{"compound": "TiP₂S₆", "space_group": "Fdd2, No. 43", "method": "r2SCAN shifted to the HSE06 gap", "refractive index at 589 nm (along a)": 2.50, "refractive index at 589 nm (along b)": 2.70, "refractive index at 589 nm (along c)": 3.01}
{"compound": "Nb3Al3C", "space_group": "Fd-3m", "method": "r2SCAN", "mean Bader charge (Nb) [e]": 0.86, "mean Bader charge (Al) [e]": -0.25, "mean Bader charge (C) [e]": -1.85}
{"compound": "TiPS", "space_group": "Immm, No. 71", "method": "r2SCAN", "plasma frequency [eV]": 1.43, "rms Fermi velocity [×10⁵ m/s]": 3.21, "resistivity times mean free path [×10⁻¹⁶ Ω m²]": 87.0, "lowest plasma frequency [eV]": 0.63, "highest plasma frequency [eV]": 2.18, "resistivity times mean free path along best axis [×10⁻¹⁶ Ω m²]": 40.9}
{"compound": "Sc₄Sb₂N", "space_group": "I4/mmm, No. 139", "method": "r2SCAN", "wavelength (dip in reflectance) [nm]": 580, "reflectance (dip in reflectance) [%]": 28}
{"compound": "Cr₃GaC₂", "space_group": "P6₃/mmc, No. 194", "method": "r2SCAN", "absorption of a small sphere in water (400 to 700 nm) [μm²/μm³]": 14, "absorption of a small sphere in water (700 to 1350 nm) [μm²/μm³]": 5.8}
{"compound": "CaYGa2", "space_group": "Amm2", "method": "r2SCAN", "remark": "metallic, and in good metals electrons carry most of the heat", "bulk over shear modulus": 1.42, "longitudinal sound speed [km/s]": 4.90, "transverse sound speed [km/s]": 2.96, "mean sound speed [km/s]": 3.27, "Debye temperature [K]": 333, "minimum lattice thermal conductivity [W/(m K)]": 0.71}
{"compound": "La4NbN5", "space_group": "I4", "method": "r2SCAN", "plasma frequency [eV]": 3.34, "rms Fermi velocity [×10⁵ m/s]": 4.72, "resistivity times mean free path [×10⁻¹⁶ Ω m²]": 21.1, "lowest plasma frequency [eV]": 3.04, "highest plasma frequency [eV]": 3.88, "resistivity times mean free path along best axis [×10⁻¹⁶ Ω m²]": 16.2}
{"compound": "NaSrAmWO₆", "space_group": "Cm, No. 8", "method": "r2SCAN shifted to the HSE06 gap", "refractive index at long wavelengths": 2.00, "electronic permittivity": 4.00, "refractive index at 589 nm": 2.05, "birefringence at long wavelengths": 0.045, "birefringence at 589 nm": 0.053, "Abbe number": 23}